A surface Co atom (bonded to 9 Co, and to C of the adsorbate; 0.1 Å above the adsorbate-free surface's top heavy atom; one of 3 alike) beside reacted SiMe3(NHSiMe3) (split into C5H16NSi2 (on Co) and CH3 (on Co)) on bare Co(0001) (coverage 0.68 per nm²) was studied in PBEsol ΔSCF on r²SCAN+rVV10 geometries (remark: its lab check passed, but had no case like this; its calibration, in a metal, may not carry over; other products may be lower; about the mean of a spin-split line), where its core-level Co 2p3/2 binding energy (from the Fermi level, calibrated to one measured line) equals 778.21 eV.

The band of the C-H stretch of CH2 bonded to C and two Ru (the higher in wavenumber of 2 such; one mode per cell) at the reacting site after the step ZnEt2 → ZnEt* + Et* on Ru(0001), with a quarter layer of O in hcp hollows (2×2) (1.0 nm² cell) was studied in r²SCAN+rVV10 (remark: such values missed their lab check in r2SCAN+rVV10; the product may have lower forms), where its harmonic wavenumber equals 3030 cm-1, its anharmonic wavenumber (Morse estimate) equals 2896 cm-1 and its harmonic wavenumber with D in place of H equals 2225 cm-1.